First-principles data

PET-OMAD-S (machine-learned potential) run on CdPb4Se5 in R-3m finished: G_VRH = 19.67 GPa, VRH-averaged elastic modulus E = 52.31 GPa, elastic stiffness constant C11 = 72.97 GPa, elastic stiffness constant C12 = 36.59 GPa, elastic stiffness constant C13 = 42.94 GPa, elastic stiffness constant C33 = 69.67 GPa